{"compound": "N-phase sodium niobium oxide", "method": "a switching path (energies and Berry phases in r2SCAN+rVV10)", "ideal switching field [MV/cm]": 3.6}
{"compound": "MnSn2F6", "space_group": "Ccc2", "method": "a switching path (energies and Berry phases in r2SCAN)", "ideal switching field [MV/cm]": 9.3}
{"compound": "Rb2Nb2OSe5", "space_group": "P2_1", "method": "a switching path (energies and Berry phases in r2SCAN+rVV10)", "ideal switching field [MV/cm]": 68.6}
{"compound": "KNaCa2Cl6", "space_group": "R3", "method": "a switching path (energies and Berry phases in r2SCAN)", "ideal switching field [MV/cm]": 11.9}
{"compound": "NbI2Cl3", "space_group": "P-1", "method": "a symmetry test for polarity (on r2SCAN+rVV10's structure)", "ideal switching field [MV/cm]": 0.0}
{"compound": "PbGeTeO6", "space_group": "P312", "method": "a symmetry test for polarity (on r2SCAN+rVV10's structure)", "ideal switching field [MV/cm]": 0.0}
{"compound": "Na2SrSnS4", "space_group": "Fmm2", "method": "a switching path (energies and Berry phases in r2SCAN+rVV10)", "ideal switching field [MV/cm]": 27.7}
{"compound": "Li2TaVO6", "space_group": "R3", "method": "a switching path (energies and Berry phases in r2SCAN)", "ideal switching field [MV/cm]": 16.9}
{"compound": "BiBr2F", "space_group": "Immm", "method": "a switching path", "ideal switching field [MV/cm]": 0.0}